compound  space group  method  volume per atom [Å3/atom]
half-Heusler HfPtPb  -  GGA-PBEsol  21.8
monoclinic SrCa3SiGe  No. 6  HSE  29.4
trigonal Co2GaGe2  No. 164  MACE-MPA-0 (machine-learned potential)  13.7
orthorhombic InAlS3  No. 36  PET-OMat-S+D3(BJ) (machine-learned potential)  22.0
RhCo6Pd  Amm2  PET-OMat-S (machine-learned potential)  11.9
monoclinic ZrTaC  No. 12  r²SCAN+SOC  15.4
In4SbTe3  I4/mmm  PET-OMAD-S (machine-learned potential)  28.5
orthorhombic CaZn2AlSi  No. 44  GGA-PBEsol  17.9
Co3Ga  I4/mmm  r²SCAN+rVV10  11.4
trigonal Sr2LaFe3O9  No. 164  BEEF-vdW  11.7
trigonal CuGaTe2  No. 156  r²SCAN  27.6
trigonal RaPbTeO6  No. 149  r²SCAN+rVV10  17.1
VFe5S8  Pm  r²SCAN  15.5
UCuGa  P63/mmc  PET-OMat-S (machine-learned potential)  17.7
Sc2CS  P63/mmc  GGA-PBEsol  14.9
monoclinic Sc3SiSe2  No. 15  GGA-PBEsol  19.7